Computed values

compound, space group, method, bulk modulus K [GPa]
intermetallic Nd₃Ni₂CuGa₃, "P6̄2m, no. 189", DFT-PBE, 78